Simulation summary

Ta2Ca4O9 in P-3c1, trigonal / DFT-r2SCAN / per-atom electron population of the occupied Ta(5d) states: 2.4 / VBM-referenced center of mass of the occupied Ta 5d partial DOS: -3.15 eV / per-atom electron population of the occupied O(2p) states: 5.1 / VBM-referenced center of mass of the occupied O 2p partial DOS: -1.74 eV
Ta3Ga2 in P4/mbm / DFT-r2SCAN / per-atom electron population of the occupied Ta(5d) states: 4.0 / occupied Ta 5d band centre relative to EF: -2.12 eV / per-atom electron population of the occupied Ga(4s) states: 1.0 / occupied Ga 4s band centre relative to EF: -7.59 eV / per-atom electron population of the occupied Ga(4p) states: 2.4 / occupied Ga 4p band centre relative to EF: -3.40 eV
Ni6ScSi6 in P6/mmm, hexagonal / DFT-r2SCAN / per-atom electron population of the occupied Sc(3d) states: 2.2 / occupied Sc 3d band centre relative to EF: -2.90 eV / per-atom electron population of the occupied Ni(3d) states: 8.9 / occupied Ni 3d band centre relative to EF: -2.73 eV / per-atom electron population of the occupied Si(3p) states: 3.0 / occupied Si 3p band centre relative to EF: -4.70 eV
Cd2BiNa3O6 in C2/m, monoclinic / DFT-r2SCAN / per-atom electron population of the occupied O(2p) states: 5.2 / VBM-referenced center of mass of the occupied O 2p partial DOS: -1.74 eV
PtCo2Se6 in C2/m, monoclinic / r²SCAN+rVV10 / per-atom electron population of the occupied Co(3d) states: 7.7 / occupied Co 3d band centre relative to EF: -1.66 eV / per-atom electron population of the occupied Pt(5d) states: 8.4 / occupied Pt 5d band centre relative to EF: -4.09 eV / per-atom electron population of the occupied Se(4p) states: 4.3 / occupied Se 4p band centre relative to EF: -3.34 eV
HfGeMoO6 in P42nm / r²SCAN+U / per-atom electron population of the occupied Mo(4d) states: 3.7 / VBM-referenced center of mass of the occupied Mo 4d partial DOS: -3.73 eV / per-atom electron population of the occupied O(2p) states: 5.0 / VBM-referenced center of mass of the occupied O 2p partial DOS: -3.79 eV
In3NiSr3 in C2/m, monoclinic / DFT-r2SCAN / per-atom electron population of the occupied Ni(3d) states: 9.0 / occupied Ni 3d band centre relative to EF: -1.39 eV / per-atom electron population of the occupied In(5s) states: 1.5 / occupied In 5s band centre relative to EF: -5.30 eV / per-atom electron population of the occupied In(5p) states: 2.7 / occupied In 5p band centre relative to EF: -1.57 eV
RbHgFe2Br8 in P-1 / r²SCAN+U+rVV10 / per-atom electron population of the occupied Br(4p) states: 5.5 / VBM-referenced center of mass of the occupied Br 4p partial DOS: -1.99 eV
CaKI2Br in P21/m, monoclinic / r²SCAN+rVV10 / per-atom electron population of the occupied K(3p) states: 6.0 / VBM-referenced center of mass of the occupied K 3p partial DOS: -12.35 eV / per-atom electron population of the occupied I(5p) states: 5.7 / VBM-referenced center of mass of the occupied I 5p partial DOS: -1.24 eV / per-atom electron population of the occupied Br(4p) states: 5.8 / VBM-referenced center of mass of the occupied Br 4p partial DOS: -1.12 eV
Hf2MnCo2 in Immm / DFT-r2SCAN / per-atom electron population of the occupied Hf(5d) states: 3.1 / occupied Hf 5d band centre relative to EF: -2.39 eV / per-atom electron population of the occupied Mn(3d) states: 5.6 / occupied Mn 3d band centre relative to EF: -2.70 eV / per-atom electron population of the occupied Co(3d) states: 7.9 / occupied Co 3d band centre relative to EF: -2.04 eV
InZn3Au4Sr2 in P-4m2, tetragonal / DFT-r2SCAN / per-atom electron population of the occupied In(5p) states: 2.8 / occupied In 5p band centre relative to EF: -2.78 eV
AlPdLu in P-62m, hexagonal / DFT-r2SCAN / per-atom electron population of the occupied Al(3p) states: 2.3 / occupied Al 3p band centre relative to EF: -2.82 eV
NbNiZn in P-62m / DFT-r2SCAN / per-atom electron population of the occupied Nb(4d) states: 4.7 / occupied Nb 4d band centre relative to EF: -2.52 eV / per-atom electron population of the occupied Ni(3d) states: 8.8 / occupied Ni 3d band centre relative to EF: -2.30 eV / per-atom electron population of the occupied Zn(3d) states: 9.9 / occupied Zn 3d band centre relative to EF: -7.50 eV
Ti2AmO6 in C2/m, monoclinic / DFT-r2SCAN / per-atom electron population of the occupied Am(6d) states: 1.2 / VBM-referenced center of mass of the occupied Am 6d partial DOS: -3.77 eV / per-atom electron population of the occupied Am(5f) states: 5.9 / VBM-referenced center of mass of the occupied Am 5f partial DOS: -1.10 eV / per-atom electron population of the occupied Ti(3d) states: 1.9 / VBM-referenced center of mass of the occupied Ti 3d partial DOS: -3.79 eV
CaAg3O(PO4)3 in P21/m / DFT-r2SCAN / per-atom electron population of the occupied Ag(4d) states: 9.1 / occupied Ag 4d band centre relative to EF: -3.91 eV / per-atom electron population of the occupied P(3p) states: 1.0 / occupied P 3p band centre relative to EF: -5.26 eV / per-atom electron population of the occupied O(2p) states: 5.0 / occupied O 2p band centre relative to EF: -3.29 eV
C7H10N6O8S in P-1, triclinic / r²SCAN+rVV10 / per-atom electron population of the occupied C(2p) states: 2.3 / VBM-referenced center of mass of the occupied C 2p partial DOS: -5.45 eV / per-atom electron population of the occupied H(1s) states: 0.5 / VBM-referenced center of mass of the occupied H 1s partial DOS: -7.61 eV / per-atom electron population of the occupied O(2p) states: 4.5 / VBM-referenced center of mass of the occupied O 2p partial DOS: -3.97 eV
Sr5Ge2 in C2/c, monoclinic / DFT-r2SCAN / per-atom electron population of the occupied Ge(4s) states: 1.8 / occupied Ge 4s band centre relative to EF: -7.73 eV / per-atom electron population of the occupied Ge(4p) states: 4.4 / occupied Ge 4p band centre relative to EF: -1.43 eV
In3AuAg3O8 in P-1, triclinic / DFT-r2SCAN / per-atom electron population of the occupied In(5p) states: 0.7 / VBM-referenced center of mass of the occupied In 5p partial DOS: -3.94 eV / per-atom electron population of the occupied O(2p) states: 4.9 / VBM-referenced center of mass of the occupied O 2p partial DOS: -3.33 eV
AgPtBa2N in P4/mmm, tetragonal / r²SCAN+rVV10 / per-atom electron population of the occupied Ba(5p) states: 5.9 / occupied Ba 5p band centre relative to EF: -14.05 eV / per-atom electron population of the occupied Pt(5d) states: 8.6 / occupied Pt 5d band centre relative to EF: -4.09 eV / per-atom electron population of the occupied Ag(4d) states: 9.9 / occupied Ag 4d band centre relative to EF: -5.17 eV
Ni2TiSr in P4/mmm, tetragonal / DFT-r2SCAN / per-atom electron population of the occupied Ti(3d) states: 3.0 / occupied Ti 3d band centre relative to EF: -2.09 eV / per-atom electron population of the occupied Ni(3d) states: 8.9 / occupied Ni 3d band centre relative to EF: -1.86 eV
Ru2HfGe in Fm-3m / DFT-r2SCAN / per-atom electron population of the occupied Ge(4p) states: 2.7 / occupied Ge 4p band centre relative to EF: -5.06 eV
RhGa3 in Cmcm / DFT-r2SCAN / per-atom electron population of the occupied Rh(4d) states: 8.4 / occupied Rh 4d band centre relative to EF: -3.00 eV / per-atom electron population of the occupied Ga(4s) states: 1.1 / occupied Ga 4s band centre relative to EF: -6.33 eV / per-atom electron population of the occupied Ga(4p) states: 1.9 / occupied Ga 4p band centre relative to EF: -4.18 eV
C6H10EuN3O11P2 in C2/c, monoclinic / r²SCAN+rVV10 / per-atom electron population of the occupied Eu(5d) states: 1.2 / VBM-referenced center of mass of the occupied Eu 5d partial DOS: -3.98 eV / per-atom electron population of the occupied Eu(4f) states: 6.1 / VBM-referenced center of mass of the occupied Eu 4f partial DOS: -0.92 eV / per-atom electron population of the occupied C(2p) states: 2.6 / VBM-referenced center of mass of the occupied C 2p partial DOS: -5.24 eV
pyrochlore Hg2Sb2O7 / DFT-r2SCAN / per-atom electron population of the occupied O(2p) states: 5.1 / VBM-referenced center of mass of the occupied O 2p partial DOS: -2.86 eV